Calculated properties

Crystal  Space group  Case  Method  Remark  Result
alpha-Ga2O3  R-3c  interstitial Si, charge +4  HSE06 hybrid DFT  -  Si–O interatomic distance (6 closest O neighbours) 1.79 angstrom; spring constant along the Si–O axis for each of the 6 nearest O atoms 5.8 eV/Å²; Si–Ga interatomic distance (2 closest Ga neighbours) 2.43 angstrom; spring constant along the Si–Ga axis for each of the 2 nearest Ga atoms 10.7 eV/Å²
SiC (silicon carbide)  P6$_{3}$mc, no. 186  F replacing C at the Si-core Frank partial of vacancy type, 4H polytype, b = 1/4[0001], line direction ⟨11-20⟩, fault plane (0001), lowest-energy core found, one defect every 12.3 Å along the line  dielectric-dependent r2SCAN hybrid on r2SCAN geometries  the same calculation in r2SCAN missed its lab check in Si  dislocation binding energy with the Fermi level at the middle of the band gap, positive if attractive, defect charge +1 in the bulk and 0 at the dislocation core 2.80 eV
a-SiO$_{2}$ (4.1 OH/nm²)  -  band of the Si-O stretch of OH bonded to Si (the higher in wavenumber of 2 such; one mode per cell) at the reacting site after the step O-H* + O-Hf(OH)3* → (O)2Hf(OH)2* + H2O (earlier: HfCl4 binds at O-H and loses Cl as HCl, then H2O replaces the grafted group's Cl with OH, releasing HCl (three times)), 1.5 nm² supercell  rev-vdW-DF2  one small patch, and a learned potential made the glass; the product may have lower forms  mean bond length ⟨r⟩ of the stretching bonds 1.602 angstrom
gaseous Cu(Me-amd)2  -  name: bis(N,N'-dimethylacetamidinato)copper  G0W0@ωB97X-D3(BJ)//ωB97X-D3(BJ)  not checked against measurements  vertical ionization energy from occupied level 13 (counted from the HOMO, degenerate levels as one) 11.0 eV; vertical ionization energy from occupied level 14 (counted from the HOMO, degenerate levels as one) 11.1 eV; vertical ionization energy from occupied level 15 (counted from the HOMO, degenerate levels as one) 11.1 eV; vertical ionization energy from occupied level 16 (counted from the HOMO, degenerate levels as one) 11.3 eV; vertical ionization energy from occupied level 17 (counted from the HOMO, degenerate levels as one) 11.6 eV; vertical ionization energy from occupied level 18 (counted from the HOMO, degenerate levels as one) 11.6 eV
bare InAs(110)  -  etch step HCl(g) → Cl (on 1 In) + H (on 1 As) (HCl splitting its H-Cl bond, starting over In and As), 1.57 nm² cell  r2SCAN+rVV10  -  vibrational zero-point correction to ΔE‡ with respect to the pre-reaction adsorption complex -0.04 eV; ΔE$_{ZPE}$ of the transition state vs. separated reactants -0.03 eV; ZPE correction to the reactant adsorption energy 0.01 eV; ZPE correction to ΔE$_{rxn}$ (product relative to separated reactants) 0.04 eV
m-hafnium oxide  -  complex formed by lithium at an interstitial site and indium at the hafnium position, defect charge +1, electron spin 1/2, point symmetry ~C1  PBEsol on HSE06 geometries  -  total net spin on hafnium atoms -0.03 electrons; total net spin on indium atoms 0.01 electrons; total net spin on lithium atoms 0.00 electrons; total net spin on oxygen atoms 1.03 electrons
free monolayer of h-BN  -  one impact of a neutral 5 eV F atom, incident along the normal, aimed at a point 0.1 Å from the highest B atom, on a line that passes 0.10 Å from B at the top and 1.38 Å from N at the top, slab at 0 K, at the moment of the greatest force on the projectile  RPBE on r2SCAN geometries  not checked against measurements; one trajectory, not a mean  potential energy relative to the slab at rest and the projectile at infinity 3.68 eV
Cu (Si site) at the Si-term. CoSi$_{2}$(111)/Si-term. 3C-SiC(111) coincidence interface  -  solute coverage 1 atom per 1.10 nm², 9:13 coincidence cell, 13.9° rotation, SiC strained 1.5% and 1.5%  RPBE  the same calculation in r2SCAN missed its lab check; an idealized interface, with no sites tried inside the SiC  change in Griffith work of interfacial separation per solute atom (Rice-Wang, negative if embrittling), solute on the CoSi$_{2}$ fracture surface 0.17 eV
homogeneous gas-phase silylation step ScBr$_{3}$ + Si$_{2}$Cl$_{6}$ → Sc(SiCl$_{3}$)Br$_{2}$ + SiBrCl$_{3}$  -  -  ωB97M-V//ωB97X-D3(BJ)  not checked against measurements  activation enthalpy at 298 K relative to the separated reactants on the singlet surface 68.1 kJ mol⁻¹
amorphous In-Ga-O with In:Ga = 2:1  -  O atom (bonded to 3 In; 2.36 Å from the defect) at interstitial H (charge -1; as H on metal; nearest metals In at 1.9 Å, In at 2.0 Å, In at 2.3 Å, Ga at 3.2 Å and In at 3.3 Å)  r2SCAN meta-GGA  such values missed their lab check; a learned potential made the glass; usually not the lowest form at this charge; the sign means little, as η is near 1  oxygen-17 quadrupolar coupling C_Q -3.71 MHz; EFG asymmetry parameter η 0.92
(Be + Sb)-doped rutile TiO$_{2}$ (16-f.u. cell, Ti sites substituted with 1 Be and 2 Sb)  -  most stable configuration found, fully relaxed cell, P1 symmetry, parent rutile axes a ≤ b, monodomain response at 0 K and fixed strain  DFT-LDA  the same calculation in r2SCAN+rVV10 missed its lab check; the rutile cell is partly reconstructed; the rutile cell can't hold a distortion that may lower it; the cell is polar, so this may be a frozen ferroelectric's response; undoped rutile TiO2 comes out much too soft  large-signal permittivity along c over ±1 MV/cm 121; change in c-axis polarization on applying 1 MV/cm along c with the stiffer polarity 10.65 μC/cm2; stored energy density U for a 1 MV/cm field in the less polarizable sense of the c axis 5.06 J/cm³; field-induced polarization at 1 MV/cm along c (softer field polarity) 10.66 μC/cm2; energy storage density at 1 MV/cm in the softer direction along the c axis 5.05 J/cm³
MoP  P-6m2  In migration by the vacancy mechanism, on P's site, paired with a vacancy of P  r2SCAN meta-GGA  -  QTAIM charge of In in the ground-state configuration 0.08 e; m_In, lowest-energy state 0 Bohr magnetons; ground-state relaxation volume 4.1 Å^3; shortest In–Mo interatomic distance in the most stable configuration 2.62 angstrom; shortest In–P interatomic distance in the most stable configuration 3.12 angstrom
ZnInGaO4  R3m  Be on Ga's site, ordered model, charge -1, no free-carrier scattering, 1e20 defects/cm³  PBEsol (partly with r2SCAN force constants) + T-matrix and Boltzmann transport  the same calculation in r2SCAN missed its lab check on dopants that give free carriers; the defect's scattering is probably a little low; the real, disordered material conducts heat much less well  mean phonon-defect scattering rate at 1 THz (force-constant perturbation only) 0.31 ns⁻¹; mean phonon-defect scattering rate at 1.5 THz (force-constant perturbation only) 2.1 ns⁻¹
the gas-phase protolysis SiI2(CH3)2 + HI → SiI3CH3 + CH4  -  -  transition-state theory with Eckart tunneling on CCSD(T)//ωB97X-D3(BJ)  the same calculation in ωB97M-V missed its lab check on rates; its basis overbinds saddles with such heavy atoms, so the barrier is probably too low  log10 of the high-pressure-limit rate constant (cm³ molecule⁻¹ s⁻¹) at 100 °C -41.0; log10 of the high-pressure-limit rate constant (cm³ molecule⁻¹ s⁻¹) at 200 °C -35.2; log10 of the high-pressure-limit rate constant (cm³ molecule⁻¹ s⁻¹) at 300 °C -31.4; log10 of the high-pressure-limit rate constant (cm³ molecule⁻¹ s⁻¹) at 400 °C -28.7
reaction MoO2(acac)2* → MoO2(CH3C(O)CHC(CH2)O)(acac)* + H* on Mo(321) precovered with 16.2 B per nm²  -  1.67 nm² cell, acac: acetylacetonate  harmonic transition-state theory on r2SCAN+rVV10//rev-vdW-DF2  the same calculation in rev-vdW-DF2 missed its lab check on clean surfaces' barriers; may be too fast, as any rise to the separated fragments isn't counted  log10 of the forward rate constant in s⁻¹ at 200 °C 3.0; log10 of the forward rate constant in s⁻¹ at 300 °C 4.5; log10 of the forward rate constant in s⁻¹ at 400 °C 5.6; base-10 logarithm of the reactive sticking coefficient at 300 °C 0.0
amorphous In-Zn oxide (In:Zn = 1:5)  -  Zn atom (bonded to 4 O; 3.19 Å from the defect) at interstitial H (charge -1; as H on metal; nearest metals Zn at 1.7 Å, Zn at 1.7 Å, Zn at 1.9 Å, Zn at 3.1 Å and Zn at 3.2 Å)  LAK on r2SCAN geometries  such values missed their lab check; a learned potential made the glass; usually not the lowest form at this charge  ⁶⁷Zn quadrupolar coupling constant C_Q 8.9 MHz